With optB88-vdW, we obtain for the (11-20) surface of PtPd3 [P-6m2] (4.1 Å film) a density of states N(E) averaged over approximately E_F ± 0.2 eV of 2.345 states/eV per atom.
Calculations on the (11-20) surface of Sc2N (scandium nitride) [P63mc] (d_slab = 6.4 Å) with HISS yield a density of states N(E) averaged over approximately E_F ± 0.2 eV of 0.747 states/eV per atom.